Computed values

At the DFT-PBEsol level, the (001) surface plane of Pd₂Pt₈Rh (C2/m) (17.8 Å film) shows a surface formation energy of 2.2 J m-2. At the r2SCAN+D4 level, a Hg dopant on a Cd site in Cd₂O₅Zn₃ (R3̄m) (1 in 8) shows a computed max. energy gap near E_F of 0.357 eV and a computed electronic gap between occupied and empty levels of 0.357 eV. Measurements on Cd0.4Zn0.6O (alloy, wurtzite, P63mc) find an optical gap of 2.95 eV (direct, electrodeposited polycrystalline film, optical transmission). At the DFT (LDA) level, a neutral F vacancy in HgGeF6 (R-3) (32-atom cell, from the pure elements) (remark: doubtful: it includes the strain energy of another functional's geometry) shows an E_form of 4.0 eV. According to DFT-PBEsol, the (100) surface plane of Ga₂Sc₃Zn₇ (C2/m) (8.5 Å film) has a N(E) within ~0.2 eV of E_F of 0.665 states/eV per atom. At the DFT-r2SCAN level, Co₂SiY₅ (Fmmm) shows a N(E) within ~0.4 eV of E_F of 0.930 states/eV per atom. According to DFT-PBEsol, the (100) surface plane of gadolinium indate (Pnma) (8.8 Å film) has an electron affinity of 4.0 eV. At the r2SCAN+D3(BJ) level, GaGeS₃ (P3̄1m) shows a volume of 20 A^3/atom. According to HISS, a Mg dopant on an In site in HfInPd₂ (P4/mmm) (under +1.6% of biaxial strain in the (001) plane (on the ordered crystal's own axes), 1 in 8) has a N(E) within ~0.4 eV of E_F of 0.379 states/eV per atom. At the DFT-r2SCAN level, a neutral Y vacancy (6-fold site) in Si₂Y₃ (P4/mbm) (30-atom cell, Y-rich) shows an E_form of 2.8 eV. At the DFT-HSE06 level, the (100) surface plane of GaNi₄Ta (C2/m) (8.5 Å film) (remark: doubtful: the k-mesh, or the interpolation on it, may be too coarse) shows an electron work function of 4.7 eV. According to r2SCAN+D3(BJ), a neutral Cd interstitial in Cd7HgS6Te2 (P3m1) (48-atom cell) has a computed electronic gap between occupied and empty levels of 0.000 eV. At the DFT (LDA) level, the (101) surface plane of CoCr₂ (I4/mmm) (9.4 Å film) shows an electron work function of 4.8 eV. According to PET-MAD-S 1.6 (machine-learned potential), the (010) surface plane of C₃SiTa₂W₂ (C2/m) (6.1 Å film) has a surface formation energy of 2.5 J m-2. At the PET-MAD-S 1.6 (machine-learned potential) level, the (100) surface plane of Ir₂Si (Pnma) (13.1 Å film) shows a surface formation energy of 2.5 J m-2. At the DFT-PBEsol level, a (0001)-cut slab of Au₃Cu (about 12 Å thick ({0001} on the underlying hexagonal axes), with Zn for the outermost Au) shows an electron work function of 4.7 eV. At the DFT-PBEsol level, a neutral Ta vacancy in TaPt2 (Immm) (27-atom cell) shows a N(E) within ~0.4 eV of E_F of 0.554 states/eV per atom. At the HSE12 level, a sheet of InGaSe3 (P21/m) (2 layers) shows a computed lowest direct bandgap of 2.230 eV. According to DFT-r2SCAN, S substituting for P in BaSrPd2P2 (P-3m1) (1 in 8) has a cell length a of 4.190 Å, a c-axis lattice parameter of 9.134 Å, an average bond length at the dopant site (3 nearest neighbors) of 2.468 Å and a change in cell volume per atom of -0.288 %. At the DFT-r2SCAN level, B substituting for Ge (site 2 of 2) in Ge2Si3C3 (Pm) (1 in 8) shows a cell length a of 4.746 Å, a length of lattice vector b of 3.183 Å, a c-axis lattice parameter of 6.703 Å, a mean nearest-neighbor distance d_NN of the dopant site of 1.759 Å and a change in cell volume per atom of -2.794 %. At the DFT (LDA) level, the (110) surface plane of Mo₅TaV₄ (P4/mmm) (8.7 Å film) (remark: doubtful) shows a N(E) within ~0.2 eV of E_F of 0.880 states/eV per atom. According to SevenNet-0 (machine-learned potential), beta-PtO2 (Pnnm) has a volume of 11 A^3/atom. According to SevenNet-l3i5 (machine-learned potential), AuCoS₂ (P6₃/mmc) (remark: without LO-TO splitting) has a highest optical phonon frequency at Γ of 451 1/cm. According to DFT-HSE06, a Ti dopant on an Al site (site 4 of 5) in Al₅In₃P₈ (R3m) (1 in 20) (remark: doubtful) has a computed max. energy gap near E_F of 0.866 eV and a computed electronic gap between occupied and empty levels of 0.866 eV. At the DFT-HSE06 level, the (100) surface plane of Pb₃S₄SeSn₂ (I4mm) (8.3 Å film) (remark: doubtful: the cells may differ in a second way, such as a distortion that only some of them made, so their differences needn't come from the stated change) shows a computed lowest direct bandgap of 1.518 eV. At the DFT-r2SCAN level, the (001) surface plane of θ-CuGa₂ (17.3 Å film) shows an average nearest-neighbor distance of 2.565 Å, a vertical distance between the film's topmost and bottommost nuclei of 15.08 Å and a shortest interatomic contact of 2.507 Å. According to DFT (LDA), the (010) surface of Y5TeSe5 (C2/m) (8.6 Å film) has an electron work function of 3.3 eV. At the DFT-r2SCAN level, IrMo₄RuW₂ (Pmmm) shows a Debye temperature Θ_D from the average sound velocity of 398.1 K. At the DFT-HSE06 level, a S dopant on an O site (next to 6 Ba) in Ba₃NiO₅ (I4/mcm) (1 in 20) shows a N(E) within ~0.4 eV of E_F of 0.075 states/eV per atom, a spin polarization near the Fermi level of -42.47 %, a total spin moment m_s of the cell of 16 μ_B and a maximum site-projected spin moment of 2.109 μ_B. At the MACE-MPA-0 (machine-learned potential) level, a neutral O vacancy (site 3 of 3) in SrPdPO5 (C2/c) (32-atom cell, from the pure elements) shows an E_form of 3.4 eV. According to DFT-r2SCAN, a neutral S interstitial in Ga₃In₂P₃S₃ (Pm) (33-atom cell) has a largest host-atom relaxation distance of 1.346 Å. According to HISS, the (100) surface of AgIn2SbTe2 (Cmc21) (13.7 Å film) (remark: doubtful: it includes the strain energy of another functional's geometry) has a surface formation energy of 0.2 J m-2. According to DFT-PBEsol, a K dopant on a La site in FeIn₈La₂ (P4/mmm) (1 in 8) (remark: not the ground state) has a N(E) within ~0.4 eV of E_F of 0.639 states/eV per atom, a spin polarization near the Fermi level of -31.01 % and a maximum site-projected spin moment of 1.844 μ_B.